Relaxed structures from a DFT study of an O vacancy near the interface of amorphous Y2O3 on amorphous SiO2

They can include metastable forms and reference structures, such as a clean host or a free molecule. Learned potentials proposed many of the starting structures, and made any amorphous part.

A periodic cell (O129Si35Y40, charge -2), relaxed in r2SCAN:
204
Lattice="11 0 0 0 11 0 0 0 24.2653" pbc="T T T"
Si 1.295 5.814 0.205
Y 9.097 6.568 0.437
O 10.452 2.22 0.525
O 10.838 5.183 0.534
Y 7.352 9.534 0.47
Si 4.334 0.815 0.587
O 6.99 7.428 0.617
O 1.339 7.358 0.74
O 8.783 0.177 0.949
O 2.469 5.067 1.024
O 5.736 0.207 1.054
O 5.515 4.457 1.245
Y 5.162 6.577 1.214
O 9.218 8.474 1.423
O 3.31 1.532 1.651
O 7.979 2.96 1.655
O 3.902 8.329 1.682
O 0.874 0.022 1.869
Y 3.765 3.661 2.24
Y 10.068 3.818 2.296
O 8.647 5.697 2.323
O 6.932 9.535 2.574
Y 7.269 0.985 2.668
Y 10.241 9.914 2.751
Y 2.177 7.115 2.866
O 5.607 2.529 3.079
Y 6.949 4.297 3.243
Y 7.731 7.612 3.164
O 5.965 6.351 3.311
Y 1.906 1.058 3.476
O 0.508 2.813 3.562
O 3.371 5.274 3.653
Y 4.986 9.422 3.711
O 0.572 5.804 3.808
O 0.899 8.694 3.782
O 9.03 0.431 3.906
O 8.754 3.602 4.345
O 9.152 8.672 4.385
O 6.295 0.26 4.522
O 3.518 7.956 4.474
O 3.556 10.871 4.471
O 3.027 2.627 4.682
Y 1.69 4.363 5.001
Y 5.068 1.957 5.121
Y 10.605 7.272 5.06
Y 4.653 6.174 5.231
O 0.878 0.389 5.288
Y 9.989 1.931 5.292
O 6.397 8.268 5.269
O 6.001 4.194 5.377
Y 2.198 9.43 5.513
Y 7.85 10.118 5.503
O 9.264 6.225 6.392
O 0.562 3.104 6.51
O 2.938 5.521 6.519
Y 7.906 4.56 6.584
O 0.781 8.11 6.67
Y 2.128 1.576 6.802
O 8.808 2.663 7.089
O 4.299 1.634 7.16
O 4.035 8.335 7.343
O 6.491 10.52 7.416
Y 6.342 8.032 7.53
O 2.204 10.536 7.58
O 6.494 5.849 7.953
Y 2.285 7.069 7.985
Y 0.107 10.087 8.159
Y 7.795 1.132 8.3
O 8.431 8.558 8.314
Y 4.368 10.39 8.41
Y 10.659 3.345 8.521
Y 9.815 6.787 8.467
O 0.759 5.404 8.684
Y 4.309 3.003 8.819
O 8.98 4.754 8.784
O 2.124 2.335 8.954
O 0.372 8.225 9.198
O 6.51 2.936 9.368
O 5.738 8.835 9.562
O 4.552 1.163 9.897
Y 7.154 4.996 9.919
O 2.653 7.069 10.284
Y 7.732 9.102 10.331
O 0.608 10.778 10.273
O 7.747 0.292 10.416
O 3.134 9.814 10.387
O 8.494 6.935 10.509
O 3.587 4.237 10.641
Y 1.544 5.212 10.632
Y 2.488 0.909 10.787
O 0.089 3.42 10.94
Y 9.861 0.818 11.137
O 5.437 6.112 11.087
Y 1.196 8.725 11.071
Y 4.446 8.153 11.169
Y 6.158 1.675 11.376
O 10.927 6.52 11.522
O 9.74 9.452 11.634
Si 4.638 4.855 11.738
Si 9.35 6.433 11.792
O 8.691 4.941 11.991
O 8.258 2.318 12.118
O 5.731 3.738 12.07
O 0.909 1.513 12.441
O 6.377 9.116 12.423
Si 0.466 3.041 12.478
O 4.166 1.018 12.55
Si 8.699 3.603 12.947
O 1.614 4.13 12.936
O 2.97 8.467 12.863
O 3.71 5.492 12.988
O 8.965 7.371 13.089
Si 9.534 8.901 13.133
O 10.215 3.342 13.467
Si 2.362 5.257 13.845
O 0.019 8.806 13.809
Si 6.873 9.778 13.808
O 6.233 0.306 13.942
O 8.514 9.916 13.873
Si 4.581 0.549 14.009
O 1.322 6.499 14.027
O 7.819 3.979 14.237
Si 3.416 8.687 14.377
O 4.054 10.139 14.576
Si 0.839 7.831 14.827
O 4.439 7.535 14.939
O 4.081 1.596 15.154
O 6.796 6.281 15.158
O 6.586 8.916 15.164
O 2.644 4.786 15.36
O 2.123 8.624 15.361
Si 7.317 4.8 15.506
Si 5.901 7.536 15.638
O 0.046 4.276 15.976
O 6.067 3.989 16.121
O 10.946 7.514 16.13
Si 1.605 4.171 16.429
O 1.93 2.601 16.481
Si 3.313 1.782 16.558
O 8.541 4.842 16.592
O 9.357 2.323 16.82
Si 9.796 3.877 16.931
O 2.849 0.419 17.288
O 6.846 1.699 17.285
O 5.801 7.451 17.278
Si 5.876 3.022 17.382
O 4.322 2.644 17.483
O 9.081 8.487 17.644
Si 10.577 7.888 17.652
Si 8.372 1.563 17.86
O 1.711 4.952 17.855
O 4.174 9.325 17.921
O 8.928 0.072 18.09
O 6.785 9.712 18.09
Si 5.578 8.665 18.331
O 0.548 8.936 18.42
O 10.334 4.051 18.465
O 10.639 6.557 18.531
Si 8.331 9.633 18.491
Si 3.458 10.628 18.543
O 6.314 3.826 18.719
Si 0.421 5.186 18.839
O 4.539 0.61 19.235
O 8.378 2.296 19.306
O 2.42 10.131 19.677
Si 7.178 3.18 19.931
O 5.592 8.399 19.93
Si 1.139 9.177 19.919
O 8.474 9.259 20.072
O 0.892 5.205 20.369
Si 5.02 1.09 20.699
O 6.197 2.194 20.741
O 1.435 7.774 20.69
O 7.777 4.354 20.832
O 0.081 10.007 20.825
O 3.318 5.974 21.048
Si 1.744 6.267 21.259
O 8.41 6.868 21.329
O 3.768 1.776 21.436
Si 5.446 9.148 21.395
O 5.628 10.765 21.362
Si 8.3 8.475 21.463
O 5.91 6.062 21.602
Si 7.454 5.616 21.788
O 4.143 8.748 22.137
Si 4.431 5.745 22.21
O 6.887 8.823 22.201
Si 10.725 9.991 22.416
O 4.497 4.127 22.502
O 9.43 8.948 22.555
Si 3.704 2.722 22.764
O 1.362 6.06 22.805
O 10.267 0.444 22.982
O 8.087 1.853 23.279
O 7.797 5.184 23.294
O 1.022 9.69 23.271
O 2.26 2.7 23.368
O 4.109 6.564 23.534
O 4.81 2.068 23.836
Y 2.91 8.65 23.943
Si 9.308 1.294 24.126
Y 6.809 3.329 24.132
O 3.363 10.828 24.052
Y 1.285 0.911 24.262

A periodic cell (O129Si35Y40, charge +2), relaxed in HSE06:
204
Lattice="11 0 0 0 11 0 0 0 24.2653" pbc="T T T"
Si 1.264 5.851 0.16
O 10.391 2.205 0.486
O 10.797 5.226 0.498
Y 9.042 6.601 0.49
Y 7.265 9.55 0.514
Si 4.269 0.833 0.664
O 1.302 7.384 0.71
O 6.951 7.448 0.764
O 8.703 0.175 0.958
O 5.648 0.184 1.135
O 2.394 5.111 1.056
Y 5.109 6.592 1.215
O 5.54 4.496 1.289
O 9.138 8.491 1.459
O 3.843 8.31 1.733
O 3.282 1.549 1.767
O 7.975 3.013 1.786
O 0.782 0.064 1.886
Y 3.754 3.699 2.118
Y 10.102 3.805 2.078
O 8.67 5.684 2.449
Y 7.135 1.028 2.661
O 6.854 9.575 2.661
Y 10.147 9.928 2.72
Y 2.077 7.061 2.831
O 5.535 2.632 3.158
Y 7.621 7.64 3.167
Y 6.935 4.321 3.337
O 5.9 6.327 3.366
Y 1.826 1.07 3.456
O 0.334 2.805 3.584
O 3.269 5.172 3.675
O 0.736 8.605 3.749
Y 4.824 9.429 3.681
O 8.898 0.447 3.847
O 0.516 5.747 3.824
O 9.039 8.71 4.417
O 6.112 0.343 4.525
O 3.367 7.942 4.495
O 3.334 10.793 4.456
O 2.85 2.538 4.895
O 8.396 3.433 4.913
Y 1.603 4.348 5.034
Y 10.414 7.18 4.962
Y 9.936 1.87 5.146
Y 4.965 2.07 5.158
Y 4.518 6.166 5.177
O 0.678 0.329 5.271
O 6.27 8.345 5.302
Y 1.965 9.392 5.407
Y 7.695 10.201 5.386
O 5.781 4.27 5.556
O 9.065 6.25 6.406
O 2.781 5.604 6.524
O 0.386 3 6.598
O 9.003 0.472 6.742
Y 7.699 4.556 6.724
O 0.482 8.042 6.679
Y 2.022 1.479 6.784
O 4.187 1.493 7.208
O 6.329 10.503 7.444
Y 6.287 8.135 7.522
O 4.034 8.347 7.504
O 1.974 10.439 7.527
Y 10.672 10.068 7.847
Y 2.205 7.167 7.939
O 6.637 6.026 8.136
Y 7.622 0.941 8.337
Y 9.838 6.808 8.348
O 8.61 8.872 8.344
Y 4.187 10.408 8.365
O 6.69 3.036 8.542
Y 4.418 2.999 8.703
Y 10.945 3.34 8.685
O 9.069 4.519 8.654
O 0.758 5.505 8.776
O 2.167 2.315 8.992
O 10.173 1.071 9.196
O 0.29 8.519 9.24
O 5.78 8.939 9.626
Y 7.258 4.929 9.879
O 4.757 1.283 9.966
O 8.598 6.867 10.326
O 2.663 7.195 10.257
Y 7.756 9.049 10.396
O 2.874 10.101 10.418
O 7.71 0.273 10.492
O 3.591 4.301 10.493
Y 1.613 5.337 10.704
Y 2.728 1.159 10.896
O 0.133 3.592 10.96
O 5.481 6.16 11.067
Y 1.26 8.697 11.088
Y 9.718 0.932 11.225
Y 4.518 8.147 11.168
O 10.994 6.652 11.535
Y 6.166 1.528 11.633
O 5.815 3.71 11.602
Si 4.673 4.859 11.585
Si 9.412 6.52 11.69
O 10.099 9.745 11.671
O 8.229 2.472 11.971
O 8.787 5.049 12.018
O 0.846 1.501 12.214
Si 0.482 3.057 12.448
O 6.373 9.183 12.386
O 4.176 1.139 12.67
O 8.891 7.649 12.757
O 3.062 8.467 12.81
Si 8.71 3.681 12.921
O 3.77 5.353 12.909
O 1.667 4.048 12.959
Si 9.657 9.051 13.081
O 10.194 3.237 13.409
O 8.551 10.055 13.706
O 0.031 8.71 13.848
Si 6.914 9.799 13.778
O 6.256 0.341 13.886
Si 2.451 5.184 13.855
O 1.432 6.454 13.985
Si 4.602 0.57 14.114
O 7.756 3.993 14.152
Si 3.49 8.66 14.344
O 4.106 10.124 14.54
Si 0.91 7.753 14.849
O 4.552 7.54 14.863
O 6.7 8.915 15.108
O 6.879 6.287 15.162
O 4.154 1.581 15.267
O 2.193 8.583 15.304
O 2.735 4.737 15.357
Si 7.364 4.792 15.506
Si 5.986 7.547 15.635
O 0.136 4.2 15.925
O 6.138 3.979 16.142
O 0.048 7.44 16.155
Si 1.675 4.163 16.451
O 8.655 4.797 16.482
O 2.022 2.608 16.562
Si 3.39 1.787 16.687
O 9.417 2.283 16.829
Si 9.884 3.825 16.895
O 6.922 1.71 17.327
O 5.84 7.484 17.256
O 2.9 0.416 17.359
Si 5.97 3.038 17.437
O 4.418 2.656 17.566
O 9.159 8.509 17.603
Si 10.632 7.868 17.667
O 1.741 5.016 17.823
Si 8.444 1.556 17.91
O 4.224 9.327 17.955
O 8.981 0.063 18.14
O 6.849 9.686 18.099
O 10.405 4.035 18.419
Si 5.626 8.669 18.359
O 0.619 8.897 18.426
Si 8.395 9.614 18.5
O 10.634 6.544 18.553
Si 3.496 10.607 18.61
O 6.441 3.867 18.74
Si 0.453 5.189 18.826
O 4.56 0.592 19.306
O 8.455 2.298 19.348
O 2.459 10.097 19.727
Si 1.17 9.156 19.933
Si 7.249 3.175 19.968
O 5.63 8.412 19.963
O 8.528 9.191 20.067
O 0.935 5.185 20.348
Si 5.075 1.082 20.749
O 6.222 2.207 20.734
O 1.46 7.765 20.726
O 0.101 9.995 20.82
O 7.815 4.306 20.939
O 3.342 5.96 21.067
Si 1.765 6.247 21.244
O 8.429 6.829 21.352
Si 5.519 9.16 21.43
O 5.72 10.772 21.403
O 3.834 1.736 21.541
Si 8.348 8.433 21.465
O 5.924 6.03 21.651
Si 7.471 5.601 21.828
Si 4.438 5.73 22.233
O 4.247 8.789 22.241
O 6.957 8.809 22.234
Si 10.725 9.967 22.396
O 4.494 4.12 22.578
O 9.492 8.877 22.553
Si 3.71 2.711 22.826
O 1.367 6.027 22.788
O 10.201 0.4 22.985
O 8.014 1.867 23.342
O 1.028 9.735 23.27
O 2.269 2.67 23.445
O 7.786 5.226 23.367
O 4.093 6.556 23.554
Y 2.899 8.676 23.925
O 4.78 2.114 23.98
Si 9.251 1.251 24.106
O 3.295 10.854 24.141
Y 1.229 0.886 24.223
Y 6.802 3.382 24.157

A periodic cell (O129Si35Y40, charge +2), relaxed in HSE06:
204
Lattice="11 0 0 0 11 0 0 0 24.2653" pbc="T T T"
Y 1.271 0.845 0.05
Si 1.289 5.859 0.177
Y 9.12 6.588 0.416
O 10.85 5.192 0.528
Y 7.357 9.557 0.477
O 10.469 2.183 0.616
Si 4.346 0.785 0.674
O 7.013 7.462 0.68
O 1.307 7.382 0.758
O 8.79 0.149 1.093
O 5.764 0.167 1.058
O 2.465 5.153 1.06
Y 5.178 6.583 1.141
O 5.595 4.481 1.236
O 9.197 8.459 1.488
O 8.034 2.938 1.722
O 3.364 1.436 1.827
O 3.868 8.235 1.772
O 0.835 10.949 1.942
Y 3.795 3.612 1.975
Y 10.136 3.841 2.267
O 8.687 5.699 2.338
O 6.861 9.535 2.646
Y 7.202 0.911 2.716
Y 2.14 6.972 2.838
Y 10.197 9.853 2.817
O 5.634 2.525 3.051
Y 7.689 7.607 3.092
Y 7.004 4.291 3.176
O 5.928 6.324 3.303
Y 1.903 0.891 3.528
O 0.492 2.705 3.628
O 3.327 4.957 3.697
O 0.549 5.582 3.749
Y 4.853 9.258 3.728
O 0.796 8.502 3.823
O 8.929 0.336 4.059
O 8.841 3.671 4.447
O 9.052 8.596 4.456
O 3.353 10.572 4.523
O 6.168 0.22 4.644
O 3.423 7.701 4.556
O 2.963 2.384 4.924
Y 1.614 4.13 4.947
Y 10.471 7.03 4.935
Y 5.119 2.077 5.085
Y 4.644 5.912 5.103
Y 9.95 1.889 5.203
O 6.082 4.169 5.315
O 6.27 8.281 5.329
O 0.711 0.295 5.37
Y 7.707 10.017 5.528
Y 2.048 9.17 5.556
O 9.178 6.182 6.431
Y 7.99 4.361 6.504
O 0.485 2.932 6.569
O 0.796 7.478 6.617
Y 2.19 1.411 6.763
O 8.152 1.989 6.787
O 3.343 5.074 6.928
O 4.661 1.819 7.241
O 3.861 8.236 7.413
Y 5.951 7.86 7.465
O 2.139 10.388 7.538
O 6.731 10.035 7.723
O 6.482 5.755 7.907
Y 2.327 6.806 8.026
Y 6.69 1.24 8.207
Y 10.06 6.809 8.316
O 9.293 8.996 8.261
Y 4.134 3.544 8.46
O 9.068 4.436 8.6
Y 0.206 10.07 8.585
Y 10.951 3.236 8.676
O 2.236 2.392 8.804
O 0.883 5.289 8.844
Y 3.855 9.977 8.894
O 0.736 8.126 9.24
O 10.564 1.065 9.373
O 6.161 3.061 9.446
Y 7.275 4.932 9.746
O 5.582 8.539 9.658
Y 7.712 9.311 9.751
O 4.585 0.773 9.879
O 7.646 0.418 10.237
O 8.534 7.006 10.176
O 2.095 10.307 10.286
O 2.881 7.076 10.395
O 3.483 3.963 10.714
Y 2.565 1.351 10.825
Y 1.604 5.273 10.834
O 0.211 3.53 10.979
Y 9.591 0.963 11.217
O 5.536 5.635 11.155
Y 1.374 8.52 11.283
Y 5.992 1.618 11.411
O 10.905 6.608 11.414
O 10.028 9.703 11.405
Y 4.843 7.661 11.496
Si 9.307 6.586 11.553
Si 4.554 4.529 11.843
O 8.672 5.104 11.848
O 8.101 2.564 11.89
O 6.388 9.086 12.343
O 0.729 1.493 12.355
O 3.994 0.977 12.526
Si 0.398 3.048 12.524
O 5.367 3.372 12.502
O 8.896 7.635 12.729
O 3.189 8.55 12.733
Si 8.587 3.773 12.829
O 3.575 5.49 12.866
Si 9.608 9.084 12.857
O 1.554 4.065 13.09
O 10.059 3.343 13.364
O 8.554 10.144 13.493
O 0.044 8.823 13.615
Si 6.915 9.854 13.649
O 6.208 0.368 13.687
Si 2.313 5.278 13.888
O 1.306 6.566 13.885
Si 4.56 0.601 13.968
O 7.724 4.169 14.095
Si 3.52 8.75 14.3
O 4.122 10.19 14.584
Si 0.833 7.898 14.734
O 4.598 7.627 14.784
O 6.747 9.042 15.047
O 4.154 1.647 15.116
O 6.904 6.415 15.156
O 2.17 8.645 15.177
O 2.643 4.961 15.409
Si 7.347 4.901 15.474
Si 6.022 7.686 15.594
O 0.102 4.291 15.97
O 10.954 7.69 16.044
O 6.123 4.094 16.117
O 2.019 2.658 16.367
Si 3.386 1.834 16.529
Si 1.65 4.206 16.458
O 8.619 4.872 16.477
O 9.399 2.355 16.841
Si 9.835 3.905 16.916
O 5.821 7.627 17.206
O 2.893 0.486 17.258
O 6.897 1.776 17.257
O 4.384 2.712 17.432
Si 5.935 3.099 17.366
Si 10.595 7.971 17.609
O 9.092 8.543 17.628
Si 8.402 1.605 17.88
O 1.747 4.916 17.905
O 4.196 9.433 17.988
O 8.963 0.117 18.113
O 6.815 9.794 18.148
O 10.712 6.596 18.394
Si 5.597 8.76 18.357
O 0.543 8.996 18.424
O 10.321 4.115 18.455
Si 8.368 9.681 18.515
Si 3.441 10.732 18.566
O 6.351 3.881 18.72
Si 0.428 5.227 18.824
O 4.45 0.763 19.285
O 8.363 2.31 19.337
O 2.385 10.224 19.671
Si 7.172 3.211 19.946
O 5.612 8.42 19.946
Si 1.134 9.24 19.921
O 8.524 9.254 20.082
O 0.848 5.295 20.366
Si 5.002 1.147 20.743
O 1.466 7.841 20.695
O 6.15 2.281 20.778
O 7.782 4.355 20.881
O 0.083 10.041 20.863
O 3.306 5.985 21.056
Si 1.738 6.325 21.241
O 5.659 10.803 21.308
O 8.396 6.88 21.372
Si 5.483 9.192 21.401
Si 8.322 8.489 21.473
O 3.778 1.738 21.613
O 5.899 6.036 21.66
Si 7.453 5.622 21.815
Si 4.404 5.741 22.218
O 4.217 8.811 22.218
O 6.925 8.881 22.221
Si 10.738 9.977 22.445
O 4.431 4.138 22.585
O 9.457 8.924 22.586
O 1.363 6.108 22.801
Si 3.699 2.721 22.891
O 10.271 0.395 23.105
O 7.809 5.201 23.333
O 1.051 9.692 23.288
O 8.083 1.756 23.399
O 4.076 6.581 23.536
O 2.305 2.683 23.615
Y 2.912 8.655 23.938
O 4.797 2.133 24.03
Y 6.888 3.314 24.134
O 3.354 10.823 24.15
Si 9.322 1.244 24.241

A periodic cell (O129Si35Y40, charge +1, net moment 1 μB), relaxed in HSE06:
204
Lattice="11 0 0 0 11 0 0 0 24.2653" pbc="T T T"
Y 1.211 0.94 0
Si 1.244 5.892 0.168
Y 9.066 6.671 0.412
O 10.394 2.273 0.533
O 10.789 5.27 0.532
Y 7.309 9.625 0.501
Si 4.265 0.86 0.655
O 1.29 7.43 0.708
O 6.967 7.537 0.688
O 8.721 0.248 1.032
O 2.4 5.177 1.05
O 5.637 0.202 1.141
Y 5.137 6.652 1.145
O 5.529 4.548 1.217
O 9.166 8.551 1.454
O 7.942 3.039 1.694
O 3.853 8.353 1.69
O 3.271 1.576 1.75
O 0.768 0.09 1.909
Y 3.754 3.729 2.065
Y 10.046 3.918 2.239
O 8.628 5.779 2.315
Y 7.15 1.076 2.662
O 6.91 9.637 2.666
Y 2.095 7.071 2.814
Y 10.148 9.969 2.778
O 5.548 2.662 3.101
Y 7.667 7.678 3.124
Y 6.928 4.396 3.21
O 5.9 6.415 3.281
Y 1.846 1.084 3.464
O 0.442 2.854 3.574
Y 4.814 9.437 3.58
O 3.324 5.175 3.653
O 0.769 8.643 3.743
O 0.547 5.784 3.827
O 8.886 0.495 3.988
O 8.757 3.76 4.392
O 9.05 8.718 4.447
O 3.334 10.764 4.386
O 6.073 0.367 4.495
O 3.411 7.928 4.451
O 2.921 2.535 4.895
Y 1.671 4.353 5.018
Y 10.494 7.234 5.007
Y 9.967 2.041 5.134
Y 4.586 6.184 5.147
Y 5.043 2.167 5.15
O 6.301 8.351 5.244
O 0.68 0.371 5.312
O 6.009 4.282 5.41
Y 2.032 9.374 5.409
Y 7.591 10.184 5.351
O 9.275 6.176 6.426
Y 7.962 4.449 6.543
O 2.931 5.494 6.517
O 0.489 3.04 6.561
O 0.693 8.014 6.676
Y 2.1 1.46 6.753
O 8.399 2.17 6.761
O 4.327 1.532 7.189
O 4.138 8.212 7.418
O 6.566 10.434 7.404
Y 6.319 8.014 7.471
O 2.186 10.396 7.512
O 6.73 5.928 7.963
Y 2.333 7.026 7.985
Y 0.088 9.819 8.201
Y 7.402 1.212 8.352
Y 9.907 6.707 8.425
O 8.958 8.854 8.354
Y 4.299 10.306 8.396
Y 10.968 3.392 8.634
O 9.081 4.53 8.676
Y 4.249 2.934 8.837
O 0.853 5.367 8.772
O 2.095 2.219 8.933
O 0.558 8.092 9.231
O 6.449 2.991 9.265
O 5.847 8.809 9.53
Y 7.226 4.981 9.849
O 4.617 1.107 9.91
O 0.569 10.743 10.221
O 2.757 7.055 10.301
Y 7.834 9.114 10.269
O 7.832 0.314 10.366
O 8.57 6.904 10.382
O 3.158 9.793 10.354
O 3.588 4.197 10.614
Y 2.509 0.85 10.802
Y 1.631 5.289 10.78
O 0.203 3.448 10.933
O 5.489 6.021 11.072
Y 1.298 8.681 11.114
Y 4.558 8.102 11.156
Y 9.877 0.713 11.251
Y 6.123 1.598 11.527
O 10.944 6.544 11.531
Si 4.65 4.791 11.722
Si 9.362 6.425 11.729
O 9.76 9.475 11.656
O 8.721 4.921 11.886
O 8.272 2.306 12.081
O 5.682 3.628 12.073
O 6.432 9.132 12.343
O 0.824 1.466 12.395
Si 0.481 3.027 12.482
O 4.1 0.988 12.551
O 3.031 8.439 12.803
Si 8.695 3.614 12.903
O 3.692 5.447 12.938
O 1.644 4.067 12.976
O 8.897 7.368 12.984
Si 9.52 8.863 13.136
O 10.207 3.345 13.417
O 6.21 0.304 13.83
O 0.002 8.718 13.783
Si 6.868 9.766 13.765
O 8.513 9.911 13.843
Si 2.394 5.211 13.883
Si 4.548 0.521 14.011
O 1.357 6.462 14.017
O 7.803 4.046 14.148
Si 3.434 8.643 14.341
O 4.079 10.089 14.534
Si 0.845 7.785 14.832
O 4.449 7.498 14.905
O 4.073 1.557 15.149
O 6.562 8.911 15.104
O 6.81 6.293 15.178
O 2.126 8.614 15.292
O 2.682 4.766 15.388
Si 7.337 4.806 15.482
Si 5.897 7.536 15.645
O 0.082 4.243 15.967
O 6.111 3.958 16.079
O 10.963 7.518 16.138
O 1.957 2.585 16.486
Si 1.629 4.149 16.457
O 8.586 4.828 16.521
Si 3.333 1.766 16.574
O 9.369 2.315 16.832
Si 9.821 3.862 16.917
O 2.862 0.407 17.293
O 6.87 1.698 17.292
O 5.776 7.492 17.273
Si 5.911 3.023 17.365
O 4.361 2.639 17.454
O 9.085 8.499 17.641
Si 10.577 7.898 17.662
Si 8.387 1.569 17.885
O 1.717 4.943 17.867
O 4.173 9.349 17.987
O 8.939 0.08 18.113
O 6.795 9.713 18.1
Si 5.579 8.686 18.361
O 0.533 8.945 18.438
O 10.333 4.058 18.451
O 10.644 6.559 18.52
Si 8.341 9.642 18.499
Si 3.436 10.649 18.583
O 6.346 3.855 18.684
Si 0.417 5.188 18.834
O 4.472 0.666 19.282
O 8.368 2.306 19.329
O 2.386 10.158 19.7
Si 7.169 3.208 19.923
Si 1.11 9.205 19.934
O 5.608 8.424 19.964
O 8.485 9.273 20.079
O 0.874 5.222 20.366
Si 5.008 1.129 20.725
O 6.148 2.267 20.734
O 1.413 7.809 20.72
O 0.058 10.041 20.846
O 7.751 4.367 20.859
O 3.29 5.993 21.047
Si 1.716 6.29 21.243
O 8.383 6.895 21.322
O 5.675 10.813 21.345
Si 5.477 9.203 21.411
O 3.775 1.761 21.546
Si 8.302 8.499 21.465
O 5.881 6.069 21.624
Si 7.432 5.65 21.779
Si 4.395 5.763 22.206
O 4.193 8.843 22.206
O 6.91 8.873 22.231
Si 10.694 10.018 22.426
O 4.455 4.154 22.551
O 9.439 8.936 22.571
Si 3.686 2.743 22.828
O 1.326 6.075 22.791
O 10.194 0.447 23.04
O 8.008 1.852 23.347
O 7.779 5.265 23.306
O 1 9.767 23.285
O 2.26 2.722 23.478
O 4.058 6.601 23.518
Y 2.873 8.716 23.909
O 4.776 2.141 23.965
Y 6.811 3.412 24.106
O 3.284 10.889 24.129
Si 9.255 1.323 24.166
